Mg4Rh8Al3Si in Pm-3m | hybrid DFT (HSE06) (remark: doubtful) | density of states within about 0.4 eV of the Fermi level 0.211 states/eV per atom
O in P41212, external pressure of 6 GPa | HSE06+D3(BJ) | computed band gap 2.4 eV
Hf3Te2 in I4/mmm, +2.25% uniaxial strain along [100] | vdW-DF2 | volume 28 Å³/atom
Ti2Rh in I4/mmm | DFT-PBEsol | density of states within about 0.2 eV of the Fermi level 0.468 states/eV per atom | mean Fermi velocity 4.165 10⁵ m/s
Gd2Ti2O7 in C2/m | CHGNet 0.3.0 (machine-learned potential) | lowest optical phonon at the zone centre (negative if imaginary) 68.88 cm⁻¹
Sb2O3 in P-421c | MS2 | mean electron effective mass 0.37 m_e
NaRhF6 in R-3, under biaxial strain of +1% in the (0001) plane | SevenNet-l3i5 (machine-learned potential) | volume 16 Å³/atom
LuZrSbO6 in P312 | DFT (r2SCAN) (remark: doubtful) | hole mass (harmonic mean over directions) 2.251 m_e
La2Rh3Zn in R-3m | PET-MAD-S 1.6 (machine-learned potential) (remark: without LO-TO splitting) | highest zone-center phonon frequency 255 cm-1
In6Al3GaP10 in Pm, -1.5% biaxial strain in the (100) plane | hybrid DFT (HSE06) | mean electron effective mass 0.19 m_e
Pb2SnZnS4 in Pm, at 2 GPa | hybrid DFT (HSE06) | computed band gap 1.6 eV
Si2SSe3 in Cm | rVV10 | computed band gap 1.5 eV